Calculated properties

Within RPBE//r2SCAN+rVV10, the reaction 1/2 O2(g) → O(surface) on initially bare ZrN(100), after adsorbing 2.4 O per nm² (0.84 nm² cell) (remark: not checked against measurements; a rebuilt layer, which a real surface needn't reach) is found to have an average reaction energy from zero to this coverage of -3.08 eV and a mean energy of reaction for raising the coverage from 1.2 per nm² to this value of -2.95 eV.